DFT results

DFT-HSE06 run on MgZnS2 [I-42d, No. 122], under 2 GPa pressure finished: calculated Eg (direct) = 4.074 eV
PET-MAD-S 1.6+D3(BJ) (machine-learned potential) run on Ge3S5Se [Cm, No. 8] finished: incompressibility = 46 GPa
MGGAC run on Cd2Sn2P3Sb [C2], +3% biaxial strain in the (010) plane finished: calculated Eg (direct) = 0.911 eV
PET-OMat-S (machine-learned potential) run on YPdP [P63/mmc] finished: formation energy from the elements = -1.3 eV atom⁻¹
HISS run on Cd6Zn2SSe7 [P3m1, No. 156] finished: calculated Eg (direct) = 2.055 eV, hole eff. mass (directional harmonic avg.) = 0.410 m_0
DFT-r2SCAN run on TiAl3Co4 [Im-3m] (remark: doubtful: a missing or small moment may come from starting with too little spin, or none) finished: formation energy from the elements = -0.5 eV atom⁻¹
optB88-vdW run on KIrTe2 [P-3m1, No. 164] finished: wavenumber of the lowest-lying optical phonon at the Brillouin zone centre (negative if imaginary) = 100.2 1/cm
DFT-r2SCAN run on SnGe [C2/m] (remark: doubtful: it relaxed to a cell whose proportions differ from the given one's by over 8%) finished: V/N = 23 Å³ per atom
DFT-PBEsol run on Ti2W3C2N3 [P3m1, No. 156] finished: V/N = 10 Å³ per atom
DFT-r2SCAN run on Al5As2P3 [R3m], -1.5% biaxial strain in the (0001) plane finished: lattice parameter a = 3.871 Å, cell parameter along the c axis = 48.50 Å, density = 2.989 g/cm³, mean nearest-neighbour distance = 2.381 Å, minimum distance from Al to its nearest neighbors = 2.370 Å, distance from Al to its farthest first-shell neighbor = 2.450 Å
DFT-HSE06 run on LuYO3 [P21/m] finished: wavenumber of the lowest-lying optical phonon at the Brillouin zone centre (negative if imaginary) = 105.8 1/cm
optB86b-vdW run on InGaAsSb [P21/m] finished: N(E) within ~0.2 eV of EF = 0.409 states/eV per atom
DFT-PBEsol run on Nb2WAu2 [I4/mmm, No. 139] finished: wavenumber of the lowest-lying optical phonon at the Brillouin zone centre (negative if imaginary) = 105.3 1/cm, ρph(300 K) in the ab plane = 38.96 μΩ·cm, c-axis ρe-ph at room temperature = 25.54 μΩ·cm, electron-phonon coupling strength λ = 0.368, mean free path of electrons at room temperature = 6.323 nm
DFT (LDA) run on HfZrO [P3m1, No. 156] finished: V/N = 15 Å³ per atom
DFT-HSE06 run on Al2CTe [I-42d, No. 122] (remark: doubtful: it includes the strain energy of another functional's geometry) finished: formation energy from the elements = -0.3 eV atom⁻¹
evGW@r²SCAN run on NaAg2BiBr6 [R3, No. 146] finished: calculated band gap Eg = 4.4 eV